Calculated properties

Formula & Space group & Functional & Remark & Result \\
\hline
V3Al & Pm-3n & PET-OMAD-S (machine-learned potential) & doubtful: the cell is unstable against strain in DFT & VRH shear modulus G 27.40 GPa; polycrystalline Young's modulus (Hill) 77.46 GPa; second-order elastic constant C$_{11}$ 177.5 GPa; second-order elastic constant C$_{12}$ 135.2 GPa; second-order elastic constant C$_{44}$ 32.56 GPa; Poisson's ratio (Voigt–Reuss–Hill average) 0.413 \\
VTaC2 & P-6m2 & DFT (PBEsol) & without LO-TO splitting & top zone-centre optical mode 686 cm^-1 \\
InSc$_{3}$N$_{4}$ & C2/c & MACE-MPA-0 (machine-learned potential) & - & volume per atom 11.8 A^3/atom \\
Ga$_{4}$PAsSb$_{2}$ & Pm & SevenNet-l3i5 (machine-learned potential) & - & incompressibility 51 GPa \\